Calculated properties

r2SCAN on an unrelaxed geometry taken from a crystal predicts that gaseous Zr(C16H29Si)(C7H7) (C16H29Si has SMILES Cc1c(C(C)C)c(C(C)C)c(C)[c-]1[Si](C)(C)C, C7H7 has SMILES C1=CC=C[CH-]C=C1) (from the crystal with space group Cmce, 4 formula units per primitive cell) has an energy difference E(S = 1) minus E(S = 0) of 179 kJ/mol.